formula	space group	method	remark	result
VBr₄	P4̄2m, No. 111	HSE06	-	computed least direct gap 1.82 eV
RbZnScSe₃	Cmcm, No. 63	HSE06	-	computed least direct gap 2.65 eV; computed band gap with spin-orbit coupling 2.49 eV
YPO₄·2H₂O	C2/c, No. 15	HSE06	-	computed least direct gap 7.85 eV; computed band gap with spin-orbit coupling 7.81 eV
Na₃AuS₂	R3̄c, No. 167	GW (G0W0 from r²SCAN)	-	computed least direct gap 4.83 eV; quasiparticle weight at valence top 0.76; quasiparticle weight at conduction bottom 0.81; computed band gap with spin-orbit coupling 4.28 eV; computed least direct gap with spin-orbit coupling 4.72 eV
BaSm2PdO5	P4/mbm	HSE06	4f levels left out	computed least direct gap 4.13 eV
Li₂MgW₂O₈	P1̄, No. 2	r²SCAN	-	computed least direct gap 4.22 eV; computed band gap with spin-orbit coupling 4.05 eV
K₂MgO₂	Ibam, No. 72	HSE06	-	computed least direct gap 4.62 eV; computed band gap with spin-orbit coupling 4.25 eV
Li₂AgCrF₈	Cmmm, No. 65	HSE06	-	computed least direct gap 2.44 eV